First-principles data

Task: estimate the HSE result for ordered Rb₀.₅Li₀.₅Br (No. 71).
Answer: enthalpy of formation -1.82 eV per atom

Task: estimate the HSE06+D3(BJ) result for an atomically thin sheet of BiTeSe₄ (No. 2) (3-layer stack).
Answer: average DOS within approximately ±0.2 eV of the Fermi level 0.494 states/eV per atom

Q: What does vdW-DF-cx give for the (100) surface plane of BaPdSn₃ (No. 107) (4.9-Å-thick slab)?
A: The electron work function is 3.51 eV.

Q: What does GAM give for a neutral vacancy on the Sn sublattice (V_Sn) (site 1 of 2) in PbSnO₃ (No. 15) (40-atom supercell, referenced to the pure elements) (remark: doubtful: it includes the strain energy of another functional's geometry)?
A: The energy of formation is 5.34 eV.

Q: What does r²SCAN give for Mn4SiGe3 (R3) (remark: doubtful)?
A: The mixing enthalpy with respect to P213 MnSi and P213 MnGe is 22.80 meV per atom.

Task: estimate the GGA-PBEsol result for the (100) surface of Cd5S3Se2 (Immm) (7.7 Å film).
Answer: ionization potential (IP) 5.13 eV

Task: estimate the DSH result for a Cd-on-Zn substitution (Cd_Zn) (site 1 of 2) in ordered Mg₀.₂Zn₀.₈Te (No. 119) (1/12 substitution).
Answer: computed widest band gap in the vicinity of the Fermi level 2.707 eV and computed E_LUMO − E_HOMO 2.707 eV

Task: estimate the PBEsol+DMFT result for the (100) surface plane of TaFePt₂ (No. 139) (3.8-Å-thick slab).
Answer: largest lasting magnetic moment of any d shell in the paramagnetic regime 2.211 μ_B and highest instantaneous on-site magnetic moment of the d electrons 2.569 μ_B

Q: What does GGA-PBEsol give for the (110) surface of LaGa4Al (Cmcm) (12.9 Å film) (remark: doubtful)?
A: The average DOS within approximately ±0.2 eV of the Fermi level is 0.381 states/eV per atom.

Task: estimate the r²SCAN result for PtPd2Ag3 (P-3m1).
Answer: cell parameter a 5.661 angstrom and lattice parameter c 6.932 angstrom

Task: estimate the GGA-PBEsol result for the (001) surface plane of PtCu (No. 141) (9.5-Å-thick slab).
Answer: average DOS within approximately ±0.2 eV of the Fermi level 1.210 states/eV per atom

Q: What does SCAN+rVV10 give for a Bi-on-Zn substitution (Bi_Zn) in wurtzite ZnS (No. 186) (1/18 substitution)?
A: The computed widest band gap in the vicinity of the Fermi level is 1.925 eV and the computed E_LUMO − E_HOMO is 0.000 eV.
As measured, undoped ZnS (2H, P63mc) has a band gap of 3.91 eV (2 K, gap at Gamma).